{"compound": "amorphous In-Ga-Zn-O (In:Ga:Zn = 4:1:1)", "system": "O atom (bonded to 2 In and 1 Ga; 2.68 Å from the defect) at interstitial H (charge -1; as H on metal; nearest metals Ga at 1.6 Å, Zn at 1.8 Å, In at 2.5 Å, Zn at 2.7 Å and Ga at 3.1 Å)", "method": "DFT (r2SCAN)", "remark": "such values missed their lab check; a learned potential made the glass; usually not the lowest form at this charge; includes a lasting rearrangement of the glass", "C_Q (e²qQ/h) of ¹⁷O [MHz]": 5.69, "quadrupolar asymmetry": 0.39}
{"compound": "reaction Al(N(CH3)2)3* + Ni(tmeda)Cl2* → Al(N(CH3)2)3Cl* + Ni(tmeda)Cl* on Al-terminated NiAl(100)", "system": "tmeda: tetramethylethylenediamine", "method": "r2SCAN+rVV10//rev-vdW-DF2", "remark": "this method puts whole depositions too far uphill", "reaction energy at infinite separation of the adsorbed species [eV]": -0.12}
{"compound": "bilayer of WSiGeN4 (N-Ge-N-W-N-Si-N from the bottom) on MoSi2N4 in AbBcBbA BcCaCcB stacking", "system": "registry given bottom first, anions in caps, strained to a shared lattice constant a", "method": "rev-vdW-DF2 with spin-orbit coupling", "remark": "not checked against measurements", "valence band maximum at the Γ point with respect to the top-surface vacuum level [eV]": -4.805, "layer 1 character of the valence-band maximum (bottom layer = 1) [%]": 98, "layer 2 character of the valence-band maximum (bottom layer = 1) [%]": 2, "E_C(K) − E_vac,top [eV]": -3.440, "fraction of the CBM probability density in layer 1 from the bottom [%]": 0.00, "fraction of the CBM probability density in layer 2 from the bottom [%]": 100}
{"compound": "AlOs", "space_group": "Pm-3m, cubic", "system": "self-supporting film (orientation (111), thickness 1.82 nm), 21-atomic-layer slab, Al termination on both surfaces, 300 K, current ∥ [1-21]", "method": "PBEsol + non-self-consistent spin-orbit coupling on rescaled r2SCAN geometries", "remark": "not checked against measurements", "conductance per unit width in the ballistic limit (Fermi energy shifted by -0.2 eV) [G₀/nm]": 19.5, "conductance per unit width in the ballistic limit (Fermi energy shifted by -0.1 eV) [G₀/nm]": 18.0, "conductance per unit width in the ballistic limit (Fermi energy shifted by +0.1 eV) [G₀/nm]": 16.1, "conductance per unit width in the ballistic limit (Fermi energy shifted by +0.2 eV) [G₀/nm]": 16.1}
{"compound": "Mo2C", "space_group": "Pbcn", "system": "O migration by the interstitial mechanism, in the fastest direction, along [001]", "method": "r2SCAN + harmonic transition-state theory", "remark": "not checked against measurements; the lowest interstitial has a host atom off its site, which may take a high barrier to reach; in the undisturbed crystal it would dissolve less, bind to vacancies more strongly and perhaps move faster; most of the impurity would be trapped at vacancies, so a measured diffusivity would be lower; reaching this path from the most stable site may cost more", "log₁₀[D(100 °C)/(m² s⁻¹)]": -17.8, "log₁₀[D(400 °C)/(m² s⁻¹)]": -12.9, "log₁₀[D(800 °C)/(m² s⁻¹)]": -10.6, "activation energy for diffusion from the Arrhenius slope at 400 °C [eV]": 0.81, "log₁₀[D₀/(m² s⁻¹)] at 400 °C": -6.8}
{"compound": "clean ZrN(100) slab", "system": "etch step CHF3(g) → CHF2 (on 2 Zr) + F (on 1 Zr) (CHF3 breaking its C-F bond), A = 1.36 nm² per surface cell", "method": "transition-state theory on RPBE//r2SCAN+rVV10", "remark": "not checked against measurements; its electronic state is in doubt", "log10 of the gas-surface reaction rate per open site in s⁻¹ at 1 Torr and 25 °C, gas phase as the initial state": -11.1, "log10 of the gas-surface reaction rate per open site in s⁻¹ at 1 Torr and 250 °C, gas phase as the initial state": -5.2, "log10 of the gas-surface reaction rate per open site in s⁻¹ at 1 Torr and 600 °C, gas phase as the initial state": -1.8}
{"compound": "substitutional palladium impurity on a host site 0.7 Å below the stepped (211) face of iridium", "method": "RPBE on rescaled rev-vdW-DF2 geometries", "remark": "the same calculation in rev-vdW-DF2 missed its lab check on pure metals", "formation energy of substitutional Pd on the Ir site (referenced to the elemental solids) [eV]": 0.00, "segregation energy relative to the equivalent site 4.6 Å below the surface (negative if this site is favored) [eV]": -0.47}
{"compound": "the reaction Ru(CH2CHCHCH2)(PhEt)* → Ru(CH2CHCHCH2)* + PhEt* on Ru(0001) precovered with 10.1 H per nm²", "system": "1.59 nm² cell, PhEt: ethylbenzene", "method": "rev-vdW-DF2", "remark": "this method missed its lab check on clean surfaces' barriers; the search may have missed a lower arrangement of the layer", "transition-state energy relative to the gas-phase reactant [eV]": -2.66}
{"compound": "hydroxylated (0001) surface of hexagonal La2O3 with 10.0 OH groups per nm²", "system": "surface O atom (bonded to 5 La; 3.3 Å below the adsorbate-free surface's top heavy atom) beside the adsorbed product of the step O-H* + AlMe3 → O-AlMe2* + CH4, coverage 0.83 × 10¹⁴ cm⁻²", "method": "r2SCAN ΔSCF on r2SCAN+rVV10 geometries", "remark": "its lab check passed, but had no case like this; one of several forms of this termination; the surface is metastable, as it has a lower form; the product may have lower forms; a little less sure, as it converged slowly", "E_B(O 1s) (adsorbate-free surface E_vac = 0, calibrated to one experimental line) [eV]": 531.63}
{"compound": "interstitial N2 in an amorphous In–Ga–Zn oxide with atomic ratio In:Ga:Zn = 2:1:3", "system": "mean over sites next to voids", "method": "DD-PBE0", "remark": "a learned potential made the glass; not checked against measurements; a lower hop is often missed; one hop doesn't show how mobile it is", "minimum E_a for one intersite jump of N2 (q = 0) [eV]": 1.73}
{"compound": "Al(CH3O)Cl on the Al-terminated (110) surface of D0₂₃ ZrAl3", "method": "rev-vdW-DF2", "remark": "this method missed its lab check", "formation energy relative to Al(s), CH4(g), H2O(g), HCl(g) and H2(g) [eV]": -2.48}
{"compound": "amorphous InGaZnO4 slab bearing 6.9 OH per square nanometer of surface", "system": "band of the skeletal bend at SiH2 bonded to N and O (mixed with the skeletal bend at N bonded to two C and Si; N-Si stretch of SiH2 bonded to N and O; one mode per cell) at the reacting site before the step O-H* + O-SiH2(NEt2)* → (O)2SiH2* + HNEt2 (earlier: SiH2(NEt2)2 binds at O-H and loses NEt2 as HNEt2), A_cell = 1.2 nm²", "method": "r2SCAN+rVV10", "remark": "not checked against measurements; one small patch, and a learned potential made the glass", "surface-normal component of the infrared intensity per cell [km/mol]": 0.4}
{"compound": "RhSi", "space_group": "Pnma, orthorhombic", "system": "self-supporting film (orientation (001), thickness 1.28 nm), atomic layers: 16, termination: Si on Rh (both surfaces), as-cut outer layer spacing: 0.93 Å", "method": "DFT (r2SCAN)", "remark": "not checked against measurements", "excess energy with respect to bulk at 0 K [eV/atom]": 0.302, "excess energy per unit nominal surface area at 0 K [J/m2]": 2.26}
{"compound": "Si monovacancy in the vicinity of the Si0.75Ge0.25(110)/SiO2 interface with Si0.75Ge0.25 biaxially strained to the Si lattice parameter", "system": "6.5 Å from interface 2 on the Si0.75Ge0.25 side, at a site with 2 Ge and 2 Si nearest neighbours", "method": "hybrid DFT (HSE06)", "remark": "one site in one model; one charge is only metastable; this method missed its lab check", "thermodynamic charge-state transition energy (+2/+1) from the valence band top of Si0.75Ge0.25 [eV]": -0.36, "energy from the +2/+1 defect transition level up to the Si0.75Ge0.25 CBM [eV]": 1.26, "+2/+1 CTL referenced to the VBM of amorphous SiO2 [eV]": 3.49, "trap depth below the conduction band of amorphous SiO2, +2/+1 transition [eV]": 3.98, "thermodynamic charge-state transition energy (+1/0) from the valence band top of Si0.75Ge0.25 [eV]": -0.26, "energy from the +1/0 defect transition level up to the Si0.75Ge0.25 CBM [eV]": 1.16}
{"compound": "AlN(10-10), with one OH on each top Al and one H on each top N", "system": "Cl atom (bonded to Zr; one of 4 alike) of intact adsorbed ZrCl4, coverage 1.08 per nm²", "method": "HSE06 ΔSCF on r2SCAN+rVV10 geometries", "remark": "its lab check passed, but had no case like this; the surface is metastable, as it has a lower form", "E_B(Cl 2p3/2) (adsorbate-free surface E_vac = 0, calibrated to one experimental line) [eV]": 203.20}
{"compound": "gas-phase dissociative electron attachment e⁻ + Mo(NtBu)Cl → Mo(NtBu) + Cl⁻", "method": "CCSD(T)//ωB97X-D3(BJ)", "remark": "not checked against measurements; some of this molecule's thresholds have a large triples correction; a ground state's spin is unsure; spin-contaminated", "minimum energy thermochemically required for the reaction at 0 K [eV]": 1.43}
{"compound": "(100)-oriented Si0.5Ge0.5 with every surface dimer passivated as Si–OH and Ge–H, on alternate sides of the dimer row", "system": "etch step (*Ge)2(*GeH)Si(OH) + HF(g) + H2O(g) → (*Ge)2SiF(OH) + *GeH2 + H2O(g) (HF breaking the Si-Ge dimer bond, with H2O as the proton's relay), 1.22 nm² slab cell, reaction at the Si with starting bonds of 1.66 Å to O and 2.39, 2.39 and 2.46 Å to Ge, of which the 2.46 Å one is cleaved", "method": "HSE06-D3(BJ)//r2SCAN+rVV10", "remark": "not checked against measurements; one random arrangement of the alloy", "ΔE_ads of the co-adsorbed reactant pair (negative if favorable) [eV]": -1.21, "net energy change from isolated reactants to isolated products [eV]": -1.24, "reaction energy E_rxn (separated reactants to separated products, best of the sites sampled) [eV]": -1.31, "energy change on forming the adsorbed products from the separated reactants [eV]": -1.51, "energy required to desorb the volatile reaction product [eV]": 0.27}
{"compound": "gas-phase ion-pair formation e⁻ + GeMe2(NMe2) → GeMe2⁻ + NMe2⁺ (rearranged) + e⁻", "method": "r2SCAN-D4//ωB97X-D3(BJ)", "remark": "not checked against measurements", "minimum energy thermochemically required for the reaction at 0 K [eV]": 7.34}
{"compound": "fourth transition state in the aqueous cleavage of the Si-O bond of SiF3-OSi(OH)3 (a cluster model of SiO2) by F⁻", "system": "2 further explicit waters, etchant at 1 mol/L, associative path; at this point: Si-O breaks", "method": "ωB97M-V/SMD//B3LYP-D4", "WBI of the Si–O bond to the leaving group": 0.15, "IAO charge on the central Si atom [e]": 2.01, "IAO charge on the leaving O [e]": -0.89}
{"compound": "bilayer of ZrSSe (S-Zr-Se from the bottom) in AbC CbA stacking", "system": "atomic planes listed from the bottom, A/B/C for anions and a/b/c for cations", "method": "DFT (LDA)", "remark": "not checked against measurements", "E_tot − E_tot(AbC AcB stacking) [meV per unit cell]": 48.66, "distance from the top atomic plane of the lower layer to the bottom atomic plane of the upper layer [angstrom]": 3.376, "potential step (top vacuum minus bottom vacuum) [mV]": -206.9}
{"compound": "intermediate 2 of the Si(OSiH3)F2-OSiH3 + HF2⁻ reaction in water (Si–O scission, cluster model of SiO2)", "system": "4 further explicit waters, etchant at 1 mol/L, associative path; at this point: adduct", "method": "B3LYP-D4/C-PCM", "Si(central)–O(leaving) bond length [angstrom]": 1.805}
{"compound": "diamond cubic Si", "space_group": "Fd-3m, cubic", "system": "Ga_Si–Cr_i, charge 0, spin 5/2, about C3v symmetry, nucleus: Si with 4 Si at 2.35 to 2.36 Å, 4.55 Å from the atom with the most spin, mean of 3 alike", "method": "PBEsol on HSE06 geometries", "remark": "the isotropic part lacks core polarization", "²⁹Si Fermi contact term [MHz]": -3.81, "²⁹Si anisotropic HFCC A_aniso (A∥ = A_iso + 2A_aniso) [MHz]": -0.14}
{"compound": "rhombohedral TiBaO3", "system": "vanadium-for-Ti substitution", "method": "DD-RSH-CAM", "remark": "a further charge may be stable; this method missed its lab check", "highest thermodynamically stable charge state [e]": 1}
{"compound": "O vacancy near the o-HfO2(100)/a-SiO2 interface", "system": "1.8 Å into orthorhombic HfO2 from interface 1, site bonded to 3 Hf", "method": "TASK", "remark": "one site in one model; a metastable level in HSE06; the same calculation in HSE06 missed its lab check", "thermodynamic transition level (+1/0) with respect to the valence band maximum of orthorhombic HfO2 [eV]": 3.65, "thermodynamic transition level (0/-1) with respect to the valence band maximum of orthorhombic HfO2 [eV]": 4.68, "thermodynamic transition level (-1/-2) with respect to the valence band maximum of orthorhombic HfO2 [eV]": 4.34}